Task: estimate the HISS result for tetragonal HgP2 (001) (#96) (9.8 Å slab).
Answer: calculated smallest direct gap 2.301 eV

Task: estimate the PET-MAD-S 1.6 (machine-learned potential) result for VMo11 (Immm).
Answer: lowest optical phonon at the zone centre (negative if imaginary) 119.7 cm⁻¹

Q: What does HISS give for orthorhombic Ga2AlN2P (100) (#44) (8.5 Å slab) (remark: doubtful: it includes the strain energy of another functional's geometry)?
A: The surface energy is 1.1 J/m².

Q: What does PBEsol give for a neutral Ti vacancy defect (Vac_Ti) in orthorhombic TiRhPdCu (#47) (supercell of 32 atoms)?
A: The density of states within about 0.4 eV of the Fermi level is 0.458 states/eV per atom.

Task: estimate the r2SCAN+SOC result for tetragonal SrSc4Zn5 (101) (#123) (10.0 Å slab).
Answer: density of states within about 0.2 eV of the Fermi level 0.934 states/eV per atom

Q: What does optB88-vdW give for a sheet of HfZr2TiS8 (Pm) (2 layers)?
A: The calculated smallest direct gap is 0.720 eV.

Q: What does HSE06 give for a neutral Ge vacancy in Li2MgGeTe4 (I-4) (32-atom cell, from the pure elements) (remark: doubtful: it includes the strain energy of another functional's geometry)?
A: The formation energy is 2.9 eV.

Q: What does HSE06 give for a neutral S vacancy defect (Vac_S) (next to 2 Cu) in monoclinic Ba2Cu2HfS5 (#12) (supercell of 30 atoms) (remark: doubtful: the moment doesn't fit the electron count, so bands are partly filled on this k-mesh)?
A: The calculated widest gap near the Fermi level is 0.756 eV, the calculated gap between filled and empty levels is 0.000 eV, the net spin moment of the cell is 1 μB and the largest spin moment on one atom is 0.029 μB.

Task: estimate the rev-vdW-DF2 result for orthorhombic IrPTe (001) (#61) (12.2 Å slab).
Answer: electron affinity 4.6 eV

Task: estimate the r2SCAN result for Ga substituting for Tl (10-fold site) in Sr5Tl3 (Fmmm) (1 in 12).
Answer: lattice constant a 12.41 Å, lattice constant b 12.42 Å, lattice constant c 16.24 Å, mean distance from the doped site to its 10 nearest neighbours 3.711 Å and change in volume per atom -0.618 %

Q: What does SevenNet-l3i5 (machine-learned potential) give for tetragonal YFeB (#129) (remark: without LO-TO splitting)?
A: The highest zone-center phonon frequency is 616 cm⁻¹.

Task: estimate the HSE06+D3 result for an isolated sheet of monoclinic CuTeSeCl (#14) (number of layers: 3).
Answer: mean distance to the nearest neighbour 2.397 Å, height between the outermost atoms 13.56 Å and mean spacing of the layers 5.337 Å

Q: What does AM05 give for Au substituting for Mg (Au_Mg) in monoclinic ordered Mg0.25Zn0.75S0.25Se0.75 (#8) (1 in every 4 substituted) (remark: doubtful)?
A: The net spin moment of the cell is 0.331 μB and the largest spin moment on one atom is 0.095 μB.

Task: estimate the PBEsol result for hexagonal Ni3GeSi (11-20) (#187) (11.4 Å slab).
Answer: surface energy 1.8 J/m²

Task: estimate the r2SCAN+D4 result for the (100) surface of InGa4P2As3 (I-4m2) (8.0 Å film).
Answer: ionization potential 5.3 eV

Task: estimate the r2SCAN+SOC result for the (100) surface of Ta5Mo4 (I4/mmm) (9.6 Å film) (remark: doubtful: it includes the strain energy of another functional's geometry).
Answer: surface energy 3.6 J/m²

Task: estimate the PET-MAD-S 1.6 (machine-learned potential) result for Y3RhGa3Sn2 (P-62m).
Answer: volume 22 Å³ per atom

Task: estimate the r2SCAN+rVV10 result for cubic Ti6In2O (#225).
Answer: formation energy -0.9 eV per atom

Task: estimate the HSE06 result for tetragonal Pd3NiCu2 (110) (#123) (6.2 Å slab).
Answer: calculated band gap 0.0 eV

Q: What does r2SCAN give for orthorhombic HHgOF (#31)?
A: The mean electron effective mass is 0.33 electron masses.

Task: estimate the MACE-MPA-0 (machine-learned potential) result for Se substituting for Te (Se_Te) (site 4 of 4) in hexagonal TaV3Te8 (#187) (1 in every 24 substituted) (remark: doubtful: it includes the strain energy of another functional's geometry).
Answer: substitution energy -0.6 eV

Task: estimate the r2SCAN result for tetragonal Sn2HgS3 (100) (#139) (7.9 Å slab).
Answer: mean distance to the nearest neighbour 2.586 Å, distance between the film's outermost nuclei 7.378 Å and shortest distance between two atoms 2.402 Å

Task: estimate the r2SCAN+SOC result for orthorhombic ZrIr (#63) (remark: doubtful: it includes the strain energy of another functional's geometry).
Answer: formation energy -1.0 eV per atom

Q: What does LDA give for tetragonal CoNi2Sb (#123)?
A: The density of states within about 0.4 eV of the Fermi level is 0.951 states/eV per atom.